First-principles data

[TASK] Si vacancy near the SiO2/4H-SiC interface, with SiO2 on both polar faces, 3.8 Å into the 4H-SiC from interface 2, the C face, (000-1), of 4H-SiC against SiO2, at a site bonded to 4 C (remark: one site in one model; one charge is only metastable; the same calculation in HSE06 missed its lab check): (-3/-4) charge transition level above the VBM of 4H-SiC = 3.13 eV